Computed values

Compound & System & Method & Remark & Core-level O 1s binding-energy shift (relative to its element's mean in the defect-free film) [eV] \\
\hline
low-density a-InGaZnO$_4$ (ρ = 4.75 g/cm³) & O atom (neighbours In at 2.04 Å (which has 5 O), In at 2.06 Å (4 O), In at 2.14 Å (4 O); 2.99 Å from the defect) at interstitial H (charge -1; as H on metal; nearest metals In at 1.7 Å, In at 3.0 Å, Ga at 3.2 Å, In at 3.3 Å and Zn at 3.6 Å) & LAK ΔSCF on r2SCAN geometries & not checked against measurements; a learned potential made the glass; usually not the lowest form at this charge; without the cell's charged background, about 0.2 eV higher per unit of positive charge & -0.61 \\